DFT results

formula; case; functional; remark; ionisation energy (from the bulk band edge, mean of both faces) [eV]
a free-standing (001) film of 6 cation layers cut from tetragonal (P42/nmc) HfO2; indexed on a 3.6 × 3.6 × 5.2 Å cell, with 2 HF taken up on each face per 25 Å² cell; r²SCAN+rVV10; "the same calculation in HSE06 missed its lab check; it may have no barrier to the lower form; sensitive to the arrangement of H; only metastable; the k-mesh can miss a band edge"; 7.91